{"compound": "YMn2B6", "space_group": "Immm", "method": "TM", "density of states N(E) averaged over approximately E_F ± 0.2 eV [states/eV per atom]": 0.400, "spin polarization P close to the Fermi level [%]": -24.27, "largest local magnetic moment (spin contribution) [μ_B]": 1.159}
{"compound": "Co4Ni3Cu", "space_group": "P2/m", "method": "PBEsol+SOC", "density of states N(E) averaged over approximately E_F ± 0.2 eV [states/eV per atom]": 1.064, "largest local magnetic moment (spin contribution) [μ_B]": 1.686, "magnitude of the largest atomic orbital magnetic moment [μ_B]": 0.078}
{"compound": "Sb2O2Se", "space_group": "Immm", "system": "at 1.5 GPa", "method": "r2SCAN meta-GGA", "density of states N(E) averaged over approximately E_F ± 0.2 eV [states/eV per atom]": 0.055}
{"compound": "CaLaRu4Ge4", "space_group": "P4/mmm", "method": "HSE06 hybrid DFT", "density of states N(E) averaged over approximately E_F ± 0.2 eV [states/eV per atom]": 0.318}
{"compound": "NbV2S5Se", "space_group": "P3m1", "method": "rev-vdW-DF2", "density of states N(E) averaged over approximately E_F ± 0.2 eV [states/eV per atom]": 0.607, "spin polarization P close to the Fermi level [%]": -1.74, "largest local magnetic moment (spin contribution) [μ_B]": 0.609}
{"compound": "Tm2O2Se", "space_group": "P-3m1", "system": "on the lattice of Tm2O2S", "method": "r2SCAN meta-GGA", "density of states N(E) averaged over approximately E_F ± 0.2 eV [states/eV per atom]": 0.515, "spin polarization P close to the Fermi level [%]": -97.59, "largest local magnetic moment (spin contribution) [μ_B]": 1.879}
{"compound": "Sr2Ti2Bi2OF2", "space_group": "I4/mmm", "method": "GGA-PBEsol", "density of states N(E) averaged over approximately E_F ± 0.2 eV [states/eV per atom]": 0.392}
{"compound": "NaC (sodium carbide)", "space_group": "P-6m2", "method": "r2SCAN meta-GGA", "density of states N(E) averaged over approximately E_F ± 0.2 eV [states/eV per atom]": 0.680, "Fermi-surface average of v_F [10⁵ m/s]": 5.016, "ΔE relative to I41/acd [meV per atom]": 2250}
{"compound": "La2ErAg", "space_group": "I4/mmm", "method": "GGA-PBEsol", "density of states N(E) averaged over approximately E_F ± 0.2 eV [states/eV per atom]": 2.635, "spin polarization P close to the Fermi level [%]": -53.62, "largest local magnetic moment (spin contribution) [μ_B]": 2.465}
{"compound": "V2Cr2Al5", "space_group": "Immm", "method": "GGA-PBEsol", "density of states N(E) averaged over approximately E_F ± 0.2 eV [states/eV per atom]": 0.749, "spin polarization P close to the Fermi level [%]": -2.31, "largest local magnetic moment (spin contribution) [μ_B]": 1.135}
{"compound": "TiRh2Al5", "space_group": "Cm", "system": "-0.8% [001] uniaxial strain", "method": "r2SCAN+D3(BJ)", "density of states N(E) averaged over approximately E_F ± 0.2 eV [states/eV per atom]": 0.468, "E_strain [meV per atom]": 0.493, "axial stress under uniaxial loading (tensile positive) [GPa]": -1.419}
{"compound": "ordered IrMoSi1.5Ge0.5", "space_group": "P4mm", "method": "r2SCAN+rVV10", "density of states N(E) averaged over approximately E_F ± 0.2 eV [states/eV per atom]": 0.651}
{"compound": "La3LuBiSb3", "space_group": "Amm2", "method": "GAM", "density of states N(E) averaged over approximately E_F ± 0.2 eV [states/eV per atom]": 0.162}
{"compound": "CdTe (cadmium telluride)", "space_group": "I4/mmm", "method": "SCAN+rVV10", "density of states N(E) averaged over approximately E_F ± 0.2 eV [states/eV per atom]": 0.270, "Fermi-surface average of v_F [10⁵ m/s]": 4.931}
{"compound": "Ir4AgCu", "space_group": "Amm2", "system": "+2.4% axial strain along [010] at fixed cross-section", "method": "GGA-PBEsol", "density of states N(E) averaged over approximately E_F ± 0.2 eV [states/eV per atom]": 1.338, "E_strain [meV per atom]": 9.799, "axial stress under uniaxial loading (tensile positive) [GPa]": 8.312}
{"compound": "Sr6ZnGa", "space_group": "Cmmm", "method": "GGA-PBEsol", "density of states N(E) averaged over approximately E_F ± 0.2 eV [states/eV per atom]": 0.797}
{"compound": "TaP (tantalum phosphide)", "space_group": "Cmcm", "system": "under biaxial strain of +2% in the (001) plane", "method": "v2-sregTM", "density of states N(E) averaged over approximately E_F ± 0.2 eV [states/eV per atom]": 0.387, "Fermi-surface average of v_F [10⁵ m/s]": 5.250}
{"compound": "Sr2AgTl", "space_group": "P21/m", "system": "at the lattice parameters of Sr2AgAl", "method": "WC", "density of states N(E) averaged over approximately E_F ± 0.2 eV [states/eV per atom]": 0.726}
{"compound": "PdAlF6", "space_group": "C2/m", "method": "mTASK", "remark": "doubtful: the average over energy may be far from the value at the Fermi level itself, and can even change the other way", "density of states N(E) averaged over approximately E_F ± 0.2 eV [states/eV per atom]": 0.678}
{"compound": "SrAu2B2", "space_group": "Fddd", "method": "r2SCAN meta-GGA", "density of states N(E) averaged over approximately E_F ± 0.2 eV [states/eV per atom]": 0.359}
{"compound": "Ir2Co3PtAl2", "space_group": "Pmmm", "method": "r2SCAN meta-GGA", "density of states N(E) averaged over approximately E_F ± 0.2 eV [states/eV per atom]": 0.478, "spin polarization P close to the Fermi level [%]": -40.32, "largest local magnetic moment (spin contribution) [μ_B]": 1.972}
{"compound": "Ba2SnIn", "space_group": "Cm", "system": "-4.5% uniaxial strain along [100]", "method": "HLE17", "density of states N(E) averaged over approximately E_F ± 0.2 eV [states/eV per atom]": 0.688, "Fermi-surface average of v_F [10⁵ m/s]": 3.283}
{"compound": "TiCu4Cd", "space_group": "F-43m", "method": "r2SCAN-L", "density of states N(E) averaged over approximately E_F ± 0.2 eV [states/eV per atom]": 0.393}
{"compound": "Mg3TaO4", "space_group": "Cmmm", "method": "HSE06 hybrid DFT", "density of states N(E) averaged over approximately E_F ± 0.2 eV [states/eV per atom]": 0.165}
{"compound": "SnAu2SbBi2", "space_group": "Cm", "system": "at 2 GPa", "method": "HISS+SOC", "remark": "doubtful: the k-mesh, or the interpolation on it, may be too coarse", "density of states N(E) averaged over approximately E_F ± 0.2 eV [states/eV per atom]": 0.326}
{"compound": "CoPt7Si2", "space_group": "I4/mmm", "method": "DFT-LDA", "density of states N(E) averaged over approximately E_F ± 0.2 eV [states/eV per atom]": 0.874, "spin polarization P close to the Fermi level [%]": -55.03, "largest local magnetic moment (spin contribution) [μ_B]": 2.152}
{"compound": "Zr3CrIn2C2", "space_group": "P3m1", "method": "WC", "density of states N(E) averaged over approximately E_F ± 0.2 eV [states/eV per atom]": 0.362, "spin polarization P close to the Fermi level [%]": 22.59, "largest local magnetic moment (spin contribution) [μ_B]": 1.990}
{"compound": "Au4In", "space_group": "I4/m", "method": "AM05", "density of states N(E) averaged over approximately E_F ± 0.2 eV [states/eV per atom]": 0.297}
{"compound": "HfTa2Te6", "space_group": "C2/m", "method": "r2SCAN+D3(BJ)", "density of states N(E) averaged over approximately E_F ± 0.2 eV [states/eV per atom]": 0.539}
{"compound": "Sc4RhAg3", "space_group": "P4/mmm", "method": "WC", "density of states N(E) averaged over approximately E_F ± 0.2 eV [states/eV per atom]": 0.887}
{"compound": "ordered Zr0.5Ti1.5BiP", "space_group": "P3m1", "method": "WC", "density of states N(E) averaged over approximately E_F ± 0.2 eV [states/eV per atom]": 0.403}
{"compound": "Fe2Pt", "space_group": "P-3m1", "system": "at 20 GPa", "method": "PBEsol+SOC", "density of states N(E) averaged over approximately E_F ± 0.2 eV [states/eV per atom]": 1.170, "largest local magnetic moment (spin contribution) [μ_B]": 2.656, "magnitude of the largest atomic orbital magnetic moment [μ_B]": 0.090}